Computed values

Compound, System, Method, Remark, ¹⁷O NMR quadrupolar coupling parameter C_Q [MHz]
a-InGaZnO4 model prepared by cooling at 270 K/ps, "O atom (bonded to 1 In and 2 Ga at 1.80 to 2.05 Å), melt-quench model no. 4, without defects", HSE06 on r2SCAN geometries, such values missed their lab check; a learned potential made the glass, 4.73